Simulation summary

Zr2HfSi3O12 (space group I41/amd) by DFT-r2SCAN -> volume 10.9 Å³ per atom
intermetallic MnRh2Zn (space group Fm-3m) by DFT-r2SCAN -> density 10.01 g/cm³, energy above competing phases -25 meV/atom, cohesive energy 4.36 eV/atom, states at Fermi level 0.60 per eV per atom
PCl6I (space group P-421m) by r2SCAN+D4 -> density 2.49 g/cm³, energy above competing phases -23 meV/atom [experiment: density = 2.53 g/cm³ (tetragonal, single crystal, X-ray density from lattice constants, X-ray diffraction)]
lithium calcium lanthanum phosphide (LiCaLaP2) (space group Cmc21) by DFT-r2SCAN -> density 3.51 g/cm³, cohesive energy 4.25 eV/atom
lanthanum beryllium hydride (LaBe2H7) (space group P21) by DFT-PBEsol -> theoretical least direct gap 3.31 eV
intermetallic NaMgBi (space group F-43m) by DFT-r2SCAN -> net moment 0.00 μB per atom
RuNbI6 (space group F222) by r2SCAN+rVV10 -> density 5.89 g/cm³, energy above competing phases 67 meV/atom, cohesive energy 3.13 eV/atom, states at Fermi level 0.51 per eV per atom
Ba4Zr3S10 (space group I4/mmm) by r2SCAN+rVV10 -> net moment 0.00 μB per atom